Simulation summary

At the HSE06 on r2SCAN geometries level, a Zn atom (bonded to 4 O; 3.72 Å from the defect) at interstitial H (charge -1; as a hydroxyl; nearest metals Zn at 2.4 Å, Zn at 2.4 Å, Zn at 2.7 Å, Zn at 2.7 Å and Zn at 3.0 Å) in a-In-Zn-O (cation ratio In:Zn = 1:5) (remark: such values missed their lab check; a learned potential made the glass; it may ionize in a larger cell; metals trap two of the electrons, and in HSE06 such forms are almost never as stable as charge +1; includes a lasting rearrangement of the glass) shows a ⁶⁷Zn quadrupole coupling C_Q (eQV_zz/h) of -26.1 MHz.

At the DFT (r2SCAN) level, a Zn atom (bonded to 4 O; 2.78 Å from the defect) at interstitial H (charge -1; as H on metal; nearest metals Zn at 1.6 Å, Zn at 2.2 Å, Zn at 2.4 Å, Zn at 2.8 Å and Ga at 2.8 Å) in a-Ga-Zn-O (cation ratio Ga:Zn = 1:1) (remark: such values missed their lab check; a learned potential made the glass; usually not the lowest form at this charge; includes a lasting rearrangement of the glass) shows a ⁶⁷Zn quadrupole coupling C_Q (eQV_zz/h) of -17.0 MHz and an asymmetry parameter η of the electric field gradient tensor of 0.85.

At the DFT (r2SCAN) level, a Zn atom (bonded to 4 O; 2.36 Å from the defect) at an O vacancy holding two H (charge 0; as two H on metals; the missing O was bonded to 4 Zn; nearest metals Zn at 2.0 Å, Zn at 2.1 Å, Zn at 2.4 Å, Zn at 2.8 Å and Zn at 2.9 Å) in a-Ga-Zn-O (cation ratio Ga:Zn = 1:5) (remark: such values missed their lab check; a learned potential made the glass; includes a lasting rearrangement of the glass) shows a ⁶⁷Zn quadrupole coupling C_Q (eQV_zz/h) of 37.7 MHz and an asymmetry parameter η of the electric field gradient tensor of 0.29.

According to DFT (r2SCAN), a Zn atom (bonded to 4 O; to 5 O without the defect; 3.69 Å from the defect) at an O vacancy with one H 2.1 Å away (charge +1; as H on metal; the missing O was bonded to 3 Ga; the metals nearest to the vacant site are Ga at 1.9 Å, Ga at 2.2 Å, Ga at 2.4 Å, Zn at 2.6 Å and Zn at 2.7 Å) in amorphous Ga-Zn oxide (Ga:Zn = 1:2) (remark: such values missed their lab check; a learned potential made the glass) has a ⁶⁷Zn quadrupole coupling C_Q (eQV_zz/h) of 16.5 MHz and an asymmetry parameter η of the electric field gradient tensor of 0.42.

At the DFT (r2SCAN) level, a Zn atom (bonded to 5 O; 2.48 Å from the defect) at interstitial H (charge -1; as a hydroxyl; nearest metals Zn at 2.5 Å, In at 2.8 Å, Zn at 2.9 Å, Zn at 3.1 Å and In at 3.1 Å) in a-In-Zn-O (cation ratio In:Zn = 1:2) (remark: such values missed their lab check; a learned potential made the glass; it may ionize in a larger cell; metals trap two of the electrons, and in HSE06 such forms are almost never as stable as charge +1) shows a ⁶⁷Zn quadrupole coupling C_Q (eQV_zz/h) of 10.4 MHz and an asymmetry parameter η of the electric field gradient tensor of 0.80.